Simulation summary

Crystal  Symmetry  System  Functional  Atomic spin population (Voronoi partitioning) [electrons]
diamond cubic Si  Fd-3m  Al on Si's site next to Ga on Si's site, charge -1, spin 1/2, about C3v symmetry, nucleus: Ga with 3 Si at 2.37 Å and 1 Al at 2.60 Å, part of the defect and with the most spin  PBEsol on HSE06 geometries  0.218